Calculated properties

Crystal, Symmetry, System, Functional, Remark, Molybdenum-95 NQCC [MHz]
4H-carborundum, P63mc, "Mo(i), 4H polytype, charge +1, spin 1/2, about C3v symmetry, nucleus: Mo with 6 Si at 2.19 to 2.57 Å and 6 C at 2.19 to 2.31 Å, part of the defect and with the most spin", r2SCAN on HSE06 geometries, not checked against measurements, -3.69